First-principles data

DFT-r2SCAN predicts that tetragonal HfIrRhSn intermetallic (I$\bar{4}$m2, #119) has a density of states within about 0.2 eV of the Fermi level of 0.273 states/eV per atom and a mean Fermi velocity of 2.821 10⁵ m/s. r2SCAN+rVV10 gives inverse Heusler Mn$_{2}$RuSn (F$\bar{4}$3m, #216) (ε$_{biax}$ = -1.5% in the (111) plane, all other strains zero) a density of states within about 0.2 eV of the Fermi level of 0.358 states/eV per atom, a mean Fermi velocity of 4.523 10⁵ m/s, a spin polarisation near the Fermi level of 44.78 % and a largest spin moment on one atom of 3.948 μB. LDA (VWN) predicts that Ag3CuAl4 (P4/mmm) has a density of states within about 0.2 eV of the Fermi level of 0.362 states/eV per atom. WC predicts that orthorhombic hafnium tantalum vanadium carbide HfTaV$_{2}$C$_{4}$ (Cmmm, #65) has a density of states within about 0.2 eV of the Fermi level of 0.502 states/eV per atom. PBEsol+SOC gives L10 TaIr a density of states within about 0.2 eV of the Fermi level of 0.759 states/eV per atom and a mean Fermi velocity of 6.114 10⁵ m/s. LAK gives rhombohedral Hf$_{2}$Ti$_{3}$Rh intermetallic (R$\bar{3}$m, #166) a density of states within about 0.2 eV of the Fermi level of 1.314 states/eV per atom. r2SCAN+SOC predicts that Ta2HfC2Si (I4mm) has a density of states within about 0.2 eV of the Fermi level of 0.315 states/eV per atom. DFT-PBEsol gives hexagonal ZnGa$_{3}$ intermetallic (P$\bar{6}$m2, #187) (using the ZnAl$_{3}$ cell parameters) a density of states within about 0.2 eV of the Fermi level of 0.338 states/eV per atom, a mean Fermi velocity of 12.33 10⁵ m/s, a Drude plasma energy (mean over directions) of 12.07 eV, a Drude plasma energy (in the basal plane) of 12.57 eV, a Drude plasma energy (along c) of 11.01 eV and a resistivity times mean free path, ρλ (mean over directions) of 5.585 10⁻¹⁶ Ω m². WC gives VNi5 (P4/mmm) a density of states within about 0.2 eV of the Fermi level of 1.484 states/eV per atom, a spin polarisation near the Fermi level of -48.16 % and a largest spin moment on one atom of 0.651 μB. DFT-HSE06 predicts that orthorhombic HfNb$_{2}$Mo$_{3}$ intermetallic (Amm2, #38) has a density of states within about 0.2 eV of the Fermi level of 0.737 states/eV per atom. DFT-r2SCAN gives MgPd3Co2 (P-3m1) a density of states within about 0.2 eV of the Fermi level of 0.634 states/eV per atom, a spin polarisation near the Fermi level of -68.14 % and a largest spin moment on one atom of 2.156 μB. DFT-HSE06 predicts that orthorhombic hafnium zirconium nitride HfZr$_{2}$N (Immm, #71) has a density of states within about 0.2 eV of the Fermi level of 0.374 states/eV per atom, a mean Fermi velocity of 4.883 10⁵ m/s, a shear modulus (Hill average) of 64.53 GPa, a Young's modulus (Hill average) of 169.5 GPa, a Poisson's ratio (Hill average) of 0.314 and a longitudinal speed of sound in a polycrystal of 5.243 km/s. In the lab, Mn2P (hexagonal, P-62m) shows an ordered moment of 0.02 μB (for Mn, 4.2 K, Mn I site). LAK gives tetragonal manganese phosphide Mn$_{2}$P (P4/nmm, #129) (remark: not the ground state) a density of states within about 0.2 eV of the Fermi level of 0.506 states/eV per atom, a spin polarisation near the Fermi level of -21.09 % and a largest spin moment on one atom of 3.401 μB. HISS gives cubic magnesium iridium antimonide MgIrSb (F$\bar{4}$3m, #216) a density of states within about 0.2 eV of the Fermi level of 0.452 states/eV per atom and a mean Fermi velocity of 9.114 10⁵ m/s. DFT-r2SCAN gives tetragonal Ta$_{4}$AlW$_{5}$ intermetallic (P4/mmm, #123) (under biaxial strain of -0.5% in the (001) plane) a density of states within about 0.2 eV of the Fermi level of 0.674 states/eV per atom, an energy relative to the unstrained cell of 1.104 meV/atom and a mean in-plane stress, positive in tension of -1.977 GPa. PBEsol+D3(BJ) gives tetragonal rubidium copper fluoride Rb$_{2}$CuF$_{5}$ (P4/mmm, #123) (remark: not the ground state) a density of states within about 0.2 eV of the Fermi level of 0.393 states/eV per atom, a spin polarisation near the Fermi level of 79.60 % and a largest spin moment on one atom of 0.570 μB. HSE12s predicts that cubic LuNi$_{4}$Sn intermetallic (F$\bar{4}$3m, #216) has a density of states within about 0.2 eV of the Fermi level of 0.478 states/eV per atom. DFT (LDA) gives Cu2P (Fm-3m) a density of states within about 0.2 eV of the Fermi level of 0.367 states/eV per atom and a mean Fermi velocity of 8.190 10⁵ m/s. DFT (LDA) predicts that A15 Mo has a density of states within about 0.2 eV of the Fermi level of 0.584 states/eV per atom. MS1 predicts that Mo4C3 (I4/mmm) has a density of states within about 0.2 eV of the Fermi level of 0.451 states/eV per atom. r2SCAN+SOC predicts that Ga3AlN3As (P3m1) has a density of states within about 0.2 eV of the Fermi level of 0.105 states/eV per atom. vdW-DF3-opt2 predicts that ZrNb5 (Cmmm) has a density of states within about 0.2 eV of the Fermi level of 1.608 states/eV per atom. DFT (LDA) gives orthorhombic TiV$_{2}$Ga$_{3}$ intermetallic (Cmmm, #65) (uniaxial strain ∥ [010]: +2.4%) a density of states within about 0.2 eV of the Fermi level of 0.521 states/eV per atom, an energy relative to the unstrained cell of 2.236 meV/atom and a uniaxial stress, positive in tension of 2.451 GPa. MS1 gives cubic MnFeAl$_{2}$ intermetallic (Fm$\bar{3}$m, #225) a density of states within about 0.2 eV of the Fermi level of 0.579 states/eV per atom, a mean Fermi velocity of 4.763 10⁵ m/s, a spin polarisation near the Fermi level of -47.26 % and a largest spin moment on one atom of 3.416 μB. DFT-r2SCAN gives orthorhombic Cu$_{2}$HgGeS$_{2}$Te$_{2}$ (Fmm2, #42) (under biaxial strain of -0.8% in the (010) plane) a density of states within about 0.2 eV of the Fermi level of 0.058 states/eV per atom, an energy relative to the unstrained cell of 1.065 meV/atom and a mean in-plane stress, positive in tension of -0.900 GPa. PBEsol+SOC predicts that tetragonal TaW$_{2}$Nb$_{2}$ intermetallic (I4/mmm, #139) has a density of states within about 0.2 eV of the Fermi level of 0.836 states/eV per atom. TPSS predicts that NiAl (P213) has a density of states within about 0.2 eV of the Fermi level of 0.351 states/eV per atom. DFT-PBEsol predicts that C15b Laves phase MgCu$_{4}$Sn (under biaxial strain of +2% in the (001) plane) has a density of states within about 0.2 eV of the Fermi level of 0.158 states/eV per atom, an energy relative to the unstrained cell of 6.631 meV/atom and a mean in-plane stress, positive in tension of 3.632 GPa. DFT (LDA) gives orthorhombic silver gold oxide AgAuO$_{2}$ (Pmmm, #47) (using the AgCuO$_{2}$ cell parameters) a density of states within about 0.2 eV of the Fermi level of 0.411 states/eV per atom, a mean Fermi velocity of 3.744 10⁵ m/s, a Drude plasma energy (mean over directions) of 3.741 eV and a resistivity times mean free path, ρλ (mean over directions) of 14.39 10⁻¹⁶ Ω m². LAK predicts that trigonal Nb$_{2}$CuCS$_{2}$ (P3m1, #156) (at a pressure of 2.5 GPa) has a density of states within about 0.2 eV of the Fermi level of 0.234 states/eV per atom. SCAN predicts that LiAgAl2 (P4/mmm) (on the lattice of PdAgAl2) has a density of states within about 0.2 eV of the Fermi level of 0.277 states/eV per atom and a mean Fermi velocity of 9.240 10⁵ m/s. DFT-r2SCAN gives tetragonal barium nickel rhodium phosphide BaNiRhP$_{2}$ (I$\bar{4}$m2, #119) a density of states within about 0.2 eV of the Fermi level of 0.774 states/eV per atom.